First-principles data

cubic Sc2RuRh (Fm-3m)
functional: DFT-r2SCAN
position of the reflectivity dip: 410 nm
reflectance at the dip minimum: 35 %

HfRuSn (Pnma)
functional: DFT-r2SCAN
mean net atomic charge of Hf from Bader analysis: 1.55 e
mean net atomic charge of Ru from Bader analysis: -1.22 e
mean net atomic charge of Sn from Bader analysis: -0.33 e

cubic NbMoMn4 (F-43m)
functional: DFT-r2SCAN
magnitude of CQ(Mo): 1.52 MHz
highest ν_NQR(Mo): 0.452 MHz
electric field gradient (EFG) Vzz at manganese nuclei: 1.10 ×10²¹ V/m²
Mn quadrupolar asymmetry parameter ηQ: 0.37
magnitude of CQ(Mn): 8.76 MHz
highest ν_NQR(Mn): 2.56 MHz

cubic Pd7Au (Fm-3m)
functional: DFT-r2SCAN
absorption cross section per unit volume of a small sphere in water from 400 to 700 nm: 17 μm²/μm³
absorption cross section per unit volume of a small sphere in water from 700 to 1350 nm: 3.2 μm²/μm³